Calculated properties

When the (100) surface of Sc5NO5 (C2/m) (4.7 Å film) is calculated with DFT (r2SCAN), the specific surface energy is 2.71 J/m2.
When ordered Cd<sub>0.2</sub>Hg<sub>0.4</sub>Zn<sub>0.4</sub>Te (#5) is calculated with DFT-PBEsol, the θ<sub>D</sub> from the mean sound velocity is 170.3 K.
We ran DFT-PBEsol on the (100) surface of Ni2AuCu (I-4m2) (7.3 Å film) and found that its WF is 5.01 eV.
When a neutral Sb antisite on the Ga site (site 6 of 7) in ordered Ga<sub>0.875</sub>Al<sub>0.125</sub>As<sub>0.125</sub>Sb<sub>0.875</sub> (#160) (cell size N<sub>atoms</sub> = 48) is calculated with DFT (LDA), the maximum spin magnetic moment on a single atom is 0.000 μ_B.